Calculated properties

Q: What does DFT (r2SCAN) give for Be migration by the interstitial mechanism in RuSi (Pm-3m)?
A: The Bader charge of Be (in the lowest state) is 1.39 e, the magnetic moment of Be (in the lowest state) is 0 μB, the relaxation volume (in the lowest state) is 13.2 Å³, the shortest Be-Si distance (in the lowest state) is 1.93 Å and the shortest Be-Ru distance (in the lowest state) is 2.15 Å.

Q: What does DFT (r2SCAN) give for Be migration by the interstitial mechanism in NbB2 (P6/mmm)?
A: The Bader charge of Be (at the transition state) is 1.41 e, the magnetic moment of Be (at the transition state) is 0 μB, the relaxation volume (at the transition state) is 10.9 Å³, the shortest Be-B distance (at the transition state) is 1.71 Å and the shortest Be-Nb distance (at the transition state) is 2.04 Å.

Task: estimate the DFT (r2SCAN) result for Be on Ti's site in TiSi2 (Fddd).
Answer: Bader charge of Be 1.40 e, magnetic moment of Be 0 μB, shortest Be-Si distance 2.44 Å and shortest Be-Ti distance 2.94 Å